First-principles data

cubic CuScSn in F-43m, #216 by PET-MAD-S 1.6 (machine-learned potential) => bulk modulus 85 GPa
ScGaAlN3 in P3m1 by PET-MAD-S 1.6 (machine-learned potential) => bulk modulus 237 GPa
cubic Br3CsHg in Pm-3m, #221 by PBEsol => bulk modulus 29 GPa
cubic In2Zn in Fm-3m, #225 by PBEsol => bulk modulus 50 GPa
tetragonal ordered AlP0.5As0.5 in P-4m2, #115 by PBEsol => bulk modulus 79 GPa
zinc-blende MgS by LDA => bulk modulus 62 GPa; vs expt.: MgS (Fm-3m): bulk modulus = 78.9 GPa
L21 AlNbRu2 by PBEsol => bulk modulus 251 GPa
ferroelectric LiTaO3 in R3c by PET-OMAD-S (machine-learned potential) => bulk modulus 128 GPa; vs expt.: bulk modulus = 126.36 GPa (trigonal, 298 K, adiabatic, Hill average of single-crystal elastic constants)